crystal; space group; system; theory; remark; result
monoclinic In2TeSSe; #9; -; PBEsol+D3(BJ); doubtful: it relaxed to a cell whose proportions differ from the given one's by over 8%; E_f -0.38 eV/atom
rhombohedral AlB4N4P; #160; -; rev-vdW-DF2; -; calculated energy band gap 0.00 eV
trigonal TiN2O6F2; #147; -; MS1; doubtful; hole eff. mass (directional harmonic avg.) 2.265 m₀
PtBa; P63/mmc; -; HSE06; -; calculated energy band gap 0.00 eV
orthorhombic PdPt5Ge3; #38; -; r²SCAN+rVV10; -; density of states within about 0.4 eV of the Fermi energy 0.225 states/eV per atom
tetragonal VAu; #123; -; PBEsol; -; calculated energy band gap 0.00 eV
monoclinic SrZn2F6; #12; (001) in-plane biaxial strain of -1.2%; vdW-DF-cx; -; "strain-induced change in total energy 1.182 meV atom⁻¹; average of the two in-plane principal stresses (tension taken as positive) -1.104 GPa"
tetragonal PbTiO3; P4mm; +2% biaxial strain in the (110) plane; HSE06; -; calculated energy band gap 3.08 eV
monoclinic ordered Zr0.5Ti0.5Te2; #10; -; HSE06+D3(BJ); -; V/N 26.1 Å³ per atom
hexagonal YCu2Si; #194; -; r2SCAN; -; density of states within about 0.2 eV of the Fermi energy 0.482 states/eV per atom
monoclinic CaP4; #14; -; r2SCAN; -; "lowest optical phonon frequency at Γ (imaginary shown as negative) 84.67 cm⁻¹; orientation-averaged phonon thermal conductivity at room temperature 5.146 W/m·K; directionally averaged lattice thermal conductivity at room temperature without isotope scattering 5.166 W/m·K"
tetragonal RbHgF; #129; -; PBEsol; -; K0 19 GPa
tetragonal B3N2P; #119; -2.4% uniaxial deformation along [110]; HSE06; -; calculated energy band gap 1.75 eV
tetragonal BaMg4Sn2Si; #123; using the BaMg4Ge2Si cell parameters; r2SCAN; without LO-TO splitting; highest-frequency Γ mode without LO–TO splitting 334 cm⁻¹
monoclinic HfSe2I2; #12; -; rVV10; -; calculated lowest direct band-gap energy E_dir 1.136 eV
cubic AgTl2AlF6; #225; -; HSE06; -; "lattice parameter along the a axis 8.598 Å; ρ 6.872 g/cc; mean nearest-neighbour (NN) spacing 2.133 Å; average distance d_avg from Tl to the 12 nearest atoms 3.058 Å"